crystal	space group	functional	m*h,a [m0]	mh* along c [m0]	m*h,b [m0]
AgTeO₄	No. 66	r2SCAN	1.8	2.2	3.8
SrMn₂O₄	No. 59	r2SCAN+U	4.3	9.1	46